First-principles data

AuTaTe5 (Cmcm) by r2SCAN+rVV10 -> imaginary part of the interband dielectric function at 0.5 eV 24, imaginary part of the interband dielectric function at 0.75 eV 20, imaginary part of the interband dielectric function at 1 eV 19, imaginary part of the interband dielectric function at 1.25 eV 18, imaginary part of the interband dielectric function at 1.5 eV 15, imaginary part of the interband dielectric function at 2 eV 14
Ca2In (Pnma) by r²SCAN -> imaginary part of the interband dielectric function at 3 eV 5.4, imaginary part of the interband dielectric function at 5 eV 3.6
La2Sc2O (P4/mmm) by r²SCAN -> imaginary part of the interband dielectric function at 0.5 eV 40, imaginary part of the interband dielectric function at 0.75 eV 33, imaginary part of the interband dielectric function at 1 eV 38, imaginary part of the interband dielectric function at 1.25 eV 32, imaginary part of the interband dielectric function at 1.5 eV 22, imaginary part of the interband dielectric function at 2 eV 15
Au2ZnGa2 (P63/mmc) by r²SCAN -> imaginary part of the interband dielectric function at 0.5 eV 108, imaginary part of the interband dielectric function at 0.75 eV 61, imaginary part of the interband dielectric function at 1 eV 29, imaginary part of the interband dielectric function at 1.25 eV 14, imaginary part of the interband dielectric function at 1.5 eV 20, imaginary part of the interband dielectric function at 2 eV 17
Ca2MgAu2 (P4/mbm) by r²SCAN -> imaginary part of the interband dielectric function at 0.5 eV 59, imaginary part of the interband dielectric function at 0.75 eV 32, imaginary part of the interband dielectric function at 1 eV 23, imaginary part of the interband dielectric function at 1.25 eV 25, imaginary part of the interband dielectric function at 1.5 eV 23, imaginary part of the interband dielectric function at 2 eV 9.5
Sr5Ca2Sn3N2 (Cmmm) by r²SCAN -> imaginary part of the interband dielectric function at 3 eV 14, imaginary part of the interband dielectric function at 5 eV 5.1
Er6Zn23Ge (Fm-3m) by r²SCAN -> imaginary part of the interband dielectric function at 3 eV 18, imaginary part of the interband dielectric function at 5 eV 6.2
Ca4BiAsN (I4mm) by r2SCAN+rVV10 -> imaginary part of the interband dielectric function at 0.5 eV 21, imaginary part of the interband dielectric function at 0.75 eV 12, imaginary part of the interband dielectric function at 1 eV 8.0, imaginary part of the interband dielectric function at 1.25 eV 6.0, imaginary part of the interband dielectric function at 1.5 eV 3.7, imaginary part of the interband dielectric function at 2 eV 0.27
Mg6Pd5Pt (Cmmm) by r²SCAN -> imaginary part of the interband dielectric function at 3 eV 7.3, imaginary part of the interband dielectric function at 5 eV 4.1
La2Pt3AgGe4 (P-4m2) by r²SCAN -> imaginary part of the interband dielectric function at 3 eV 9.0, imaginary part of the interband dielectric function at 5 eV 8.2
Ba3Rh2Ga4 (C2/m) by r²SCAN -> imaginary part of the interband dielectric function at 0.5 eV 62, imaginary part of the interband dielectric function at 0.75 eV 43, imaginary part of the interband dielectric function at 1 eV 29, imaginary part of the interband dielectric function at 1.25 eV 23, imaginary part of the interband dielectric function at 1.5 eV 19, imaginary part of the interband dielectric function at 2 eV 14
CoNi2Rh (I-4m2) by r²SCAN -> imaginary part of the interband dielectric function at 0.5 eV 58, imaginary part of the interband dielectric function at 0.75 eV 38, imaginary part of the interband dielectric function at 1 eV 45, imaginary part of the interband dielectric function at 1.25 eV 44, imaginary part of the interband dielectric function at 1.5 eV 41, imaginary part of the interband dielectric function at 2 eV 30
Zr2MnAg (P4/mmm) by r²SCAN -> imaginary part of the interband dielectric function at 0.5 eV 33, imaginary part of the interband dielectric function at 0.75 eV 29, imaginary part of the interband dielectric function at 1 eV 25, imaginary part of the interband dielectric function at 1.25 eV 25, imaginary part of the interband dielectric function at 1.5 eV 29, imaginary part of the interband dielectric function at 2 eV 23
Mg6AlSn (Amm2) by r²SCAN -> imaginary part of the interband dielectric function at 0.5 eV 139, imaginary part of the interband dielectric function at 0.75 eV 106, imaginary part of the interband dielectric function at 1 eV 80, imaginary part of the interband dielectric function at 1.25 eV 59, imaginary part of the interband dielectric function at 1.5 eV 41, imaginary part of the interband dielectric function at 2 eV 19
Ba3Sn11 (Immm) by r²SCAN -> imaginary part of the interband dielectric function at 3 eV 14, imaginary part of the interband dielectric function at 5 eV 4.3
NbNi4As2 (P42/mnm) by r²SCAN -> imaginary part of the interband dielectric function at 3 eV 14, imaginary part of the interband dielectric function at 5 eV 7.8
Sc3CuZn2 (Cmmm) by r²SCAN -> imaginary part of the interband dielectric function at 3 eV 11, imaginary part of the interband dielectric function at 5 eV 8.6
Sc2ZrGa3 (Cmmm) by r²SCAN -> imaginary part of the interband dielectric function at 0.5 eV 47, imaginary part of the interband dielectric function at 0.75 eV 27, imaginary part of the interband dielectric function at 1 eV 28, imaginary part of the interband dielectric function at 1.25 eV 31, imaginary part of the interband dielectric function at 1.5 eV 33, imaginary part of the interband dielectric function at 2 eV 25
HoPtGa (Pnma) by r²SCAN -> imaginary part of the interband dielectric function at 3 eV 11, imaginary part of the interband dielectric function at 5 eV 7.6
Sc2Se (P-3m1) by r²SCAN -> imaginary part of the interband dielectric function at 0.5 eV 40, imaginary part of the interband dielectric function at 0.75 eV 27, imaginary part of the interband dielectric function at 1 eV 24, imaginary part of the interband dielectric function at 1.25 eV 18, imaginary part of the interband dielectric function at 1.5 eV 12, imaginary part of the interband dielectric function at 2 eV 11
TlRhPaS3 (Cmcm) by r²SCAN -> imaginary part of the interband dielectric function at 3 eV 8.5, imaginary part of the interband dielectric function at 5 eV 8.4
Sr2Au6Sn3 (P-62m) by r²SCAN -> imaginary part of the interband dielectric function at 3 eV 10, imaginary part of the interband dielectric function at 5 eV 4.9
HfZrB4 (Immm) by r²SCAN -> imaginary part of the interband dielectric function at 3 eV 14, imaginary part of the interband dielectric function at 5 eV 8.1
YNiRu2B (P4/mmm) by r²SCAN -> imaginary part of the interband dielectric function at 3 eV 18, imaginary part of the interband dielectric function at 5 eV 10